With r²SCAN+rVV10, we obtain for C22H10F6 [P2_1/c, No. 14] a formation energy of -0.29 eV/atom.